Computed values

Q: What does r²SCAN+rVV10 with HSE06 band edges give for a SrO(100)/hexagonal MoTe₂(0001) junction?
A: The valence band offset ΔE_v (positive if lower in the substrate) is -0.150 eV and the conduction band offset ΔE_c (positive if lower in the substrate) is 3.42 eV.

Q: What does r²SCAN+rVV10 with HSE06 band edges give for a BaO(100)/NaMgAs(101) junction, fit 2?
A: The valence band offset ΔE_v (positive if lower in the substrate) is -1.78 eV and the conduction band offset ΔE_c (positive if lower in the substrate) is -0.307 eV.

Q: What does r²SCAN+rVV10 with HSE06 band edges give for a ferroelectric orthorhombic HfO₂(100)/MnF₂(100) junction?
A: The valence band offset ΔE_v (positive if lower in the substrate) is -1.12 eV and the conduction band offset ΔE_c (positive if lower in the substrate) is 0.106 eV.

Task: estimate the r²SCAN+rVV10 with HSE06 band edges result for a Cu₂GeSe₃(010)/YScO₃(100) junction.
Answer: valence band offset ΔE_v (positive if lower in the substrate) 3.35 eV and conduction band offset ΔE_c (positive if lower in the substrate) -2.47 eV

Task: estimate the r²SCAN+rVV10 with HSE06 band edges result for a trigonal SiO₂(10-10)/ZnO(10-10) junction.
Answer: valence band offset ΔE_v (positive if lower in the substrate) -1.37 eV and conduction band offset ΔE_c (positive if lower in the substrate) 3.97 eV

Task: estimate the r²SCAN+rVV10 with HSE06 band edges result for a Pb₃O₄(100)/GaAs(110) junction.
Answer: valence band offset ΔE_v (positive if lower in the substrate) -0.649 eV and conduction band offset ΔE_c (positive if lower in the substrate) -0.213 eV

Q: What does r²SCAN+rVV10 with HSE06 band edges give for a MnO₂(101)/Ba₂TiSi₂O₈(100) junction?
A: The valence band offset ΔE_v (positive if lower in the substrate) is 1.52 eV and the conduction band offset ΔE_c (positive if lower in the substrate) is -2.57 eV.

Task: estimate the r²SCAN+rVV10 with HSE06 band edges result for R-3m MgAl2Se4(0001) on P63/mmc WSe2(0001), fit 2.
Answer: valence band offset ΔE_v (positive if lower in the substrate) -0.213 eV and conduction band offset ΔE_c (positive if lower in the substrate) 0.330 eV